Simulation summary

At the HSE06 level, the Cu_Zn defect in Sn2Zn (space group Fm-3m) (substitution level 1/8) (remark: doubtful) shows a density of states within about 0.4 eV of the Fermi level of 0.283 states/eV per atom.